Computed values

According to rev-vdW-DF2, ring fragment cyclo[C(C(CH)(CH₂))CH(O)CHC(C)CHCH] adsorbed on the Ru(0001) facet has a minimum bond length from adsorbed-species carbon to surface ruthenium of 2.02 angstrom, a minimum bond length from adsorbed-species oxygen to surface ruthenium of 2.05 angstrom, a d_max(C-C) within the adsorbate of 1.54 angstrom and a d_C–O of the adsorbed species of 1.44 angstrom.
At the rev-vdW-DF2 level, CN adsorbed on CsCl-type RuSi(110) with Ru/Si termination shows a minimum bond length from adsorbed-species carbon to surface ruthenium of 2.02 angstrom, a minimum bond length from adsorbed-species nitrogen to surface ruthenium of 2.49 angstrom and a d_C–N of the adsorbed species of 1.19 angstrom.